Simulation summary

Calculations on an S atom (bonded to H and C, and to Co of the surface) of intact adsorbed EtSH on bare CoSi2(111) slab whose topmost trilayer is Si–Co–Si (adsorbate coverage of 0.91 per nm²) with RPBE ΔSCF on r2SCAN+rVV10 geometries (remark: not checked against measurements) yield a core-level S 2p3/2 binding-energy shift (relative to S bonded to H and C in gaseous EtSH, after adding the adsorbate-free surface's work function) of -0.53 eV.
Calculations on Hf(NH)Cl4(ads) → HfCl4(ads) + NH(ads) on mixed-terminated (Hf/N) HfN(100) with optB88-vdW//rev-vdW-DF2 (remark: the same calculation in rev-vdW-DF2 missed its lab check; the program warned about an electronic state; the barrier may be too low, as DFT didn't follow the whole path) yield an activation energy (Ea) relative to the adsorbed reactant state of 2.00 eV.
Calculations on the reaction Si-H* + MoCl5 → Si-Cl* + MoHCl4 (ligand's swap with surface hydrogen) on 2×1-reconstructed Si(100) with each dimer atom terminated by one H (1.18 nm² supercell) with HSE06-D3(BJ)//r2SCAN+rVV10 with a CCSD(T) cluster correction (remark: not checked against measurements) yield a precursor-state adsorption energy before reaction (negative = bound) of -0.96 eV, a reaction energy ΔE, separated reactants → separated products of -0.39 eV, an energy of the adsorbed products relative to the separated reactants, before desorption of -0.94 eV and an E_des of the gaseous product of 0.56 eV.
With ωB97X-D3(BJ), we obtain for the complex formed between HfCl4 and SiCl3 prior to the gas-phase abstraction yielding HfCl3 and SiCl4 (spin-1/2 state) a Hf-Cl bond length (bond that breaks during the reaction) of 2.33 angstrom, a Mayer bond index of the Hf-Cl bond that the reaction cleaves of 1.12, a Si-Cl bond distance (bond that forms during the reaction) of 3.34 angstrom and a MBO(Si–Cl) for the bond formed during the reaction of 0.04.